{"formula": "HfWN2", "sg": "Cm", "xc": "r2SCAN", "remark": "doubtful: it includes the strain energy of another functional's geometry", "total-energy difference E − E(ordered C2/m) [meV/atom]": 3.321}